First-principles data

calcite-type CrBO₃ was studied in PBEsol, where its enthalpy of formation equals -2.23 eV/atom.
NaScSe2O6 in Pnma (+2.25% shear strain between [010] and [100]) was studied in r²SCAN (remark: doubtful: the cells may differ in a second way, such as a distortion that only some of them made, so their differences needn't come from the stated change), where its hole effective mass (harmonic mean over directions) equals 1.929 m_e and its strain energy per atom equals -1.596 meV per atom.
Within PBE, SnSi₅C₆ in P3m1 is found to have an electron effective mass of 0.45 m_e.
TiPtSi₂ in Pmn2₁ (-1.5% biaxial strain in the (001) plane) was studied in PBEsol, where its average DOS within approximately ±0.2 eV of the Fermi level equals 0.440 states/eV per atom.